According to r²SCAN, Ag1 C27 N27 Ti53 (P1, no. 1) has a density of 5.22 g/cm3, an E_compound − E_competing phases of 55 meV atom⁻¹, a crystal binding energy relative to isolated atoms of 6.86 eV/atom and a D(E_F) of 0.30 per eV per atom.
According to r²SCAN, β-zinc phosphate (P21/c, no. 14) has a density of 4.23 g/cm3, an E_compound − E_competing phases of 9 meV atom⁻¹ and a crystal binding energy relative to isolated atoms of 4.73 eV/atom. In experiments on Zn3(PO4)2 (monoclinic), the density is 4 g/cm³ (288 K).
At the r²SCAN level, a (10-10) slab of Al2 Cu4 Ti3 (P63/mcm, no. 193) shows a surface energy per unit area of 1.85 J m-2.
According to the study of a defect in DD-RSH-CAM (with r2SCAN+rVV10's lattice and size correction), a Se vacancy (V_Se) in Cd2 Hg2 Se5 Zn1 (I-4m2, no. 119) has a DD-RSH-CAM energy separation between the deepest anion vacancy level and the nearer band edge of 0.30 eV and a donor level below the CBM (DD-RSH-CAM) of 0.30 eV.
At the RPBE level, a (10-14) slab of C2 Hf1 Ta1 (R-3m, no. 166) shows an O adsorption energy (RPBE) of 0.29 eV.
At the HSE06 level, Ba1 Cu1 Te3 Y1 (Cmcm, no. 63) shows a theoretical smallest direct band-gap energy E_g,dir of 1.53 eV, a theoretical band gap with SOC of 0.97 eV, a density of 5.91 g/cm3 and an E_compound − E_competing phases of -38 meV atom⁻¹.
According to evGW0, beta-hafnium nitride bromide has a theoretical VBM–CBM gap of 3.30 eV.
According to r2SCAN+rVV10, O6 Sc1 Y3 (R-3, no. 148) has a modulus of elasticity in shear of 68 GPa and a modulus of elasticity in tension of 178 GPa.
At the r2SCAN+rVV10 level, the (110) surface of KNa2CuO2 (I4mm) shows a surface energy per unit area of 0.58 J m-2.
According to r²SCAN, Ti32C24ON8 (Cm) (no spin) has a formation energy per atom of -1.24 eV/atom.
According to r2SCAN+rVV10, K2Sr(CO3)2 (R-3m) has a formation energy per atom of -2.19 eV/atom.
At the RPBE level, a (001) slab of In1 Pt7 Si2 (I4/mmm, no. 139) shows a RPBE E_ads(H2S, molecular) of -0.46 eV.